Simulation summary

Q: What does r2SCAN on HSE06 geometries give for antisite Ga on the N sublattice in hexagonal GaN (charge +3, spin 1/2, about Cs symmetry, nucleus: N with 4 Ga at 1.93 to 1.96 Å, 2.91 Å from the atom with the most spin, mean of 2 alike) (remark: this charge is never the stable one; in a test radical the isotropic part was over 25% off the all-electron value)?
A: The isotropic ¹⁴N hyperfine coupling a is 27.9 MHz and the axial ¹⁴N hyperfine coupling b (A∥ = a + 2b) is 5.07 MHz.

Q: What does r2SCAN on HSE06 geometries give for Sb substituting for Si in beta-Si3N4 (charge 0, spin 1/2, about Cs symmetry, nucleus: N with 2 Si at 1.70 to 1.71 Å and 1 Sb at 1.99 Å, 1.99 Å from the atom with the most spin) (remark: this charge is never the stable one; in a test radical the isotropic part was over 25% off the all-electron value)?
A: The isotropic ¹⁴N hyperfine coupling a is 32.2 MHz and the axial ¹⁴N hyperfine coupling b (A∥ = a + 2b) is 3.83 MHz.

Q: What does HSE06 hybrid DFT give for Mg substituting for Al in 2H-AlN (charge 0, spin 1/2, about C3v symmetry, nucleus: N with 4 Al at 1.89 to 1.90 Å, 2.9 Å from the atom with the most spin, mean of 3 alike)?
A: The isotropic ¹⁴N hyperfine coupling a is 2.63 MHz, the axial ¹⁴N hyperfine coupling b (A∥ = a + 2b) is 3.08 MHz, the quadrupole coupling eQVzz/h of ¹⁴N is 0.36 MHz, the field-gradient asymmetry η is 0.15, the net spin on the atom (in its Voronoi cell) is 0.054 electrons and the net s spin on the atom (in its PAW sphere) is 0.002 electrons.

Q: What does PBEsol on HSE06 geometries give for the N vacancy next to antisite O on the N sublattice in Si2N2O (#36) (charge +1, spin 1/2, about C1 symmetry, nucleus: N with 3 Si at 1.71 to 1.74 Å, 4.7 Å from the atom with the most spin) (remark: this charge is never the stable one)?
A: The isotropic ¹⁴N hyperfine coupling a is 12.1 MHz, the axial ¹⁴N hyperfine coupling b (A∥ = a + 2b) is 3.15 MHz, the quadrupole coupling eQVzz/h of ¹⁴N is -1.77 MHz and the net spin on the atom (in its Voronoi cell) is 0.061 electrons.

Q: What does PBEsol on HSE06 geometries give for the B vacancy in h-BN (at the measured lattice, charge -2, spin 1/2, about Cs symmetry, nucleus: N with 3 B at 1.43 to 1.61 Å, part of the defect, 2.97 Å from the atom with the most spin)?
A: The isotropic ¹⁴N hyperfine coupling a is -0.55 MHz, the axial ¹⁴N hyperfine coupling b (A∥ = a + 2b) is -0.14 MHz, the quadrupole coupling eQVzz/h of ¹⁴N is -2.68 MHz and the net spin on the atom (in its Voronoi cell) is 0.001 electrons.

Q: What does PBEsol on HSE06 geometries give for a Zn interstitial next to N substituting for O in zincite (ZnO) (charge +2, spin 1/2, about C1 symmetry, nucleus: N with 5 Zn at 1.97 to 2.20 Å, part of the defect and with the most spin)?
A: The isotropic ¹⁴N hyperfine coupling a is 12.7 MHz, the axial ¹⁴N hyperfine coupling b (A∥ = a + 2b) is 18.5 MHz, the quadrupole coupling eQVzz/h of ¹⁴N is 2.07 MHz and the net spin on the atom (in its Voronoi cell) is 0.407 electrons.